DFT results

Calculations on MgTlBi (F-43m) with r²SCAN+D3(BJ) yield an enthalpy of formation of -0.13 eV/atom.

With PBEsol+D3(BJ)-ATM, we obtain for ordered Al0.75In0.25P0.25As0.25Sb0.5 (Amm2, No. 38) a lowest Γ-point phonon frequency excluding acoustic modes (imaginary reported as negative) of 45.62 cm⁻¹.

With r²SCAN, we obtain for BaNi2Si2 (C2/m, No. 12) an average DOS within approximately ±0.2 eV of the Fermi level of 0.369 states/eV per atom, a ħω_p (directional average) of 3.442 eV and a (ρλ)_avg over directions of 21.01 10⁻¹⁶ Ω m².

With HSE, we obtain for Ru2Al3 (I4/mmm, No. 139) (biaxial ε∥ = -3%, (110) plane) a calculated Eg of 0.00 eV.

Calculations on CdSn2As2 (R-3m, No. 166) (shear strain of +3% between the [11-20] and [1-100] directions) with GGA-PBEsol yield an average DOS within approximately ±0.2 eV of the Fermi level of 0.283 states/eV per atom, a strain energy of 1.971 meV per atom and a σ_shear of 0.887 GPa.

Calculations on Mg2BeO3 (Cc) with HSE yield a mean first-shell distance ⟨R⟩ for the O site of 1.691 Å.

Calculations on ordered Cd0.75Hg0.25Pt (I4/mmm, No. 139) with PET-OMAD-S (machine-learned potential) yield an elastic stiffness constant C44 of 60.69 GPa, a ν_VRH of 0.364, a speed of sound (longitudinal, polycrystalline) of 3.718 km s⁻¹, a polycrystalline transverse sound velocity of 1.719 km s⁻¹ and an elastic-constant Debye temperature TD of 225.3 K.

Calculations on Al2S2Te (I41md, No. 109) with PET-MAD-S 1.6 (machine-learned potential) yield a volume of 25.7 Å3/atom.

With HSE12, we obtain for RbOsF6 (R-3m, No. 166) a magnetization M of 0.38 μB/atom.

With r²SCAN, we obtain for CdZn4O5 (R3m) (+3% biaxial strain in the (0001) plane) (remark: without LO-TO splitting) a highest-frequency Γ mode without LO–TO splitting of 559 cm⁻¹.

With HSE, we obtain for BaCuBSe3 (C2/m, No. 12) (at 6 GPa) a lattice parameter along the a axis of 11.29 Å, a b-axis length of 6.734 Å, a unit-cell edge length c of 7.838 Å, a density ρ of 5.747 g/cm³, a mean nearest-neighbour (NN) spacing of 2.204 Å and a min. Ba–1NN distance of 3.211 Å.

Calculations on chalcopyrite CdGeP2 (I-42d) (-1% biaxial strain in the (001) plane) with PBE0 (remark: without LO-TO splitting) yield a highest-frequency Γ mode without LO–TO splitting of 400 cm⁻¹.